When the reaction O-H* + O-Ru(EtCp)* → (O)2Ru* + EtCpH (later ligand exchange; following O-H* + Ru(EtCp)(dmpd) → O-Ru(EtCp)* + Hdmpd; the grafted Ru is bonded to one O and one OH of the surface; dmpd = 2,4-dimethylpentadienyl) on amorphous SiO2 with 4.1 OH groups per square nanometer (slab model with a 1.45 nm² lateral cell) is calculated with transition-state theory on RPBE//r2SCAN+rVV10 (remark: r2SCAN+rVV10 missed its lab check on barriers; a spin crossing wasn't calculated; may be largely strain; one patch of a glass that a learned potential made; the products lie above the transition state), the log10 of the rate constant of crossing the barrier in s⁻¹ (100 °C) is 0.4, the log10 of the rate constant of crossing the barrier in s⁻¹ (200 °C) is 3.0, the log10 of the rate constant of crossing the barrier in s⁻¹ (300 °C) is 4.7 and the log10 of the rate constant of crossing the barrier in s⁻¹ (400 °C) is 5.9.

When the reaction O-H* + O-HfCl3* → (O)2HfCl2* + HCl (later ligand exchange; following O-H* + HfCl4 → O-HfCl3* + HCl; the grafted Hf is bonded to one O and two OH of the surface) on hydroxylated hexagonal La2O3(0001) at a coverage of 10.0 OH per nm² (slab model with a 1.20 nm² lateral cell) is calculated with transition-state theory on RPBE//r2SCAN+rVV10 (remark: r2SCAN+rVV10 missed its lab check on barriers; a lower path may exist; the products lie above the transition state; the saddle may be that of another motion), the log10 of the rate constant of crossing the barrier in s⁻¹ (100 °C) is -3.6, the log10 of the rate constant of crossing the barrier in s⁻¹ (200 °C) is 0.2, the log10 of the rate constant of crossing the barrier in s⁻¹ (300 °C) is 2.6 and the log10 of the rate constant of crossing the barrier in s⁻¹ (400 °C) is 4.3.